Simulation summary

When a Zn atom (bonded to 4 O; 2.45 Å from the defect) at interstitial H (charge +1; as a hydroxyl; nearest metals Zn at 2.4 Å, Zn at 2.5 Å, Zn at 2.5 Å, Zn at 2.6 Å and Zn at 2.8 Å) in amorphous Ga-Zn mixed oxide with a molar Ga-to-Zn ratio of 1:5 is calculated with LAK on r2SCAN geometries (remark: such values missed their lab check; a learned potential made the glass; includes a lasting rearrangement of the glass), the C_Q(⁶⁷Zn) is -17.1 MHz.
When a Zn atom (bonded to 4 O; 3.84 Å from the defect) at an O vacancy holding one H (charge +1; as H on metal; the missing O was bonded to 3 In and 1 Zn; nearest metals In at 2.0 Å, Zn at 2.3 Å, In at 2.4 Å, In at 2.5 Å and Zn at 2.8 Å) in In-Ga-Zn oxide (amorphous, 2:1:3 metal atomic ratio) is calculated with HSE06 on r2SCAN geometries (remark: such values missed their lab check; a learned potential made the glass), the C_Q(⁶⁷Zn) is 44.0 MHz.